Calculated properties

formula	space group	system	method	remark	result	experimental value
NaI₃O₈	P4̄	-	HSE06	-	theoretical min. direct gap 4.72 eV	-
Ti₄CN₃	I4/mmm	-	r²SCAN	-	net magnetic moment μ 0.00 μB per atom	-
gadolinium orthovanadate	I4₁/amd	gap: HSE06, wavelength: 193, period: 100, width: 30, height: 150	an index that was given by hand	with an index that was given by hand	WGP ER (λ = 193 nm) 29.4 dB; TM transmittance of the wire-grid polarizer at 193 nm 31 %; film RI at 193 nm 2.10; k (film, λ = 193 nm) 0.95	-
AgAlO2	P63/mmc	-	Boltzmann equation in r2SCAN	-	fraction of the phonon thermal conductivity carried by interband tunneling at 300 K (r2SCAN BTE) 0.49 %; highest-to-lowest directional ratio of lattice thermal conductivity κ_l at 300 K obtained by solving the BTE with r2SCAN force constants 1.16; minimum principal component of κ_ph(300 K) from the BTE at the r²SCAN level 38.79 W/(m K); average phonon linewidth-to-frequency ratio at 300 K from the Boltzmann transport equation with r2SCAN 0.84 %; average lattice thermal conductivity at 300 K from the Boltzmann transport equation with r2SCAN 42.87 W/(m K); direction-averaged κ_L (r2SCAN, 300 K, 50 nm grains) 21.5 W/(m K)	-
V5O6(BO3)	Cmc21	-	harmonic phonons (r2SCAN+U, with PBEsol+U's Born charges)	-	one-dimensional root-mean-square displacement of oxygen at 298 K from r2SCAN+U 0.092 Å; r2SCAN+U mean vibrational frequency of the oxygen sublattice 461 cm-1	-
Mn2CoB2	P4/mbm	(201) surface	r²SCAN	-	surface energy γ 2.65 J/m2	-
thiospinel CuTi2S4	Fd-3m	-	r²SCAN	-	site magnetic moment (max.) 0.31 μ_B; magnetization 0.07 T; magnitude of the spin polarisation P at the Fermi energy 55 %; energy of the lowest non-ferromagnetic order relative to the ferromagnetic state 7 meV per magnetic atom	-
NaP₅	Pnma	-	AMSET without the carriers' screening of phonons (r2SCAN's bands fitted to HSE06's, with spin-orbit coupling)	-	μ_h (AMSET, 600 K) 5 cm² V⁻¹ s⁻¹; maximum p-type power factor at 600 K from AMSET 5.6 μW/(cm K²); p-type Seebeck coefficient S (10¹⁹ cm⁻³, 600 K, AMSET) 453 μV K⁻¹; peak p-type ZT at 600 K with an assumed lattice thermal conductivity 0.30; second-best-axis μ_p at 600 K computed with AMSET 5 cm² V⁻¹ s⁻¹; Fröhlich scattering rate for holes in the pristine material at 600 K 429.7 per ps	-
Ca3MoO6	R-3	-	r2SCAN, Reuss's bound at 300 K	-	r2SCAN Reuss-averaged bulk modulus at 300 K 112.0 GPa	-
NaCl-type baria	-	-	PBE0	-	theoretical energy gap 4.03 eV	band gap = 4.0 eV (rocksalt)
palmierite-type tristrontium phosphate	-	-	HSE06	-	formation energy -3.01 eV atom⁻¹	formation enthalpy = -987.3 kcal/mol (298 K)
Sc₃P₂S(010) surface	Immm	-	r²SCAN	-	vacuum work function 3.36 eV	-
InGaTeO₆	P321	temperature: 300	HSE06	-	HSE06 κ_ph(300 K) along the crystallographic c axis from the Peierls–Boltzmann equation 8.93 W/(m K)	-
Ca₃AgSn₃	C2/m	-	r²SCAN	-	ρ_calc 4.95 g/cc; E_hull (compound itself excluded from the hull) -2 meV atom⁻¹; crystal binding energy relative to isolated atoms 3.36 eV atom⁻¹; N(E_F) 0.24 per eV per atom	-
cadmium selenite	Pnma	-	r2SCAN+rVV10	with a line 75% as strong at 280 cm⁻¹	Raman shift of the strongest line from 120 to 400 cm⁻¹ 206 cm-1	-
BaP₂(010) surface	P2₁/c	-	r2SCAN+rVV10	-	surface energy γ 0.62 J/m2	-
CuPdF4	P21/c	-	r2SCAN with the gap of HSE06, with independent particles	-	k (film, λ = 193 nm) 0.18; film RI at 193 nm 1.50	-
2H delafossite YCuO₂	-	-	r²SCAN	-	ρ_calc 5.00 g/cc; E_hull (compound itself excluded from the hull) 20 meV atom⁻¹; crystal binding energy relative to isolated atoms 6.01 eV atom⁻¹	-
BiSbTe₃	R3m	-	strained cells' levels (r2SCAN, without spin-orbit coupling)	-	conduction-band deformation potential 4.1 eV	-
Rh₂ZrSi(021) surface	Pnma	-	r²SCAN	-	vacuum work function 4.06 eV	-
Cr23C6-type Fe₂₃B₆	Fm3̄m	-	phonons alone in PBEsol, with the spins held in order, at 300 K	-	phonon-limited electron MFP at 300 K 2.6 nm; ρ_ph(300 K) 104.87 μΩ·cm	-
InZr₄Se₈	R3̄m	element: Zr	r²SCAN	-	average Zr 3d5/2 screening shift -0.09 eV	-
chalcopyrite MgSnP₂	-	-	r²SCAN	-	electron-phonon coupling strength calculated with r2SCAN at a hole concentration of 0.1 per atom 0.42; Allen–Dynes log-average phonon frequency (0.1 holes/atom, r2SCAN) 13.3 meV; anisotropic T_c at a doping of 0.1 holes per atom (r2SCAN) 0.7 K; r2SCAN-calculated critical temperature for superconductivity at a hole doping level of 0.1 per atom 0.6 K	-
Sr₃Mg₄Ge₄	Immm	-	r2SCAN+rVV10	-	ρ_calc 4.09 g/cc; E_hull (compound itself excluded from the hull) 10 meV atom⁻¹; crystal binding energy relative to isolated atoms 3.26 eV atom⁻¹; N(E_F) 0.10 per eV per atom	-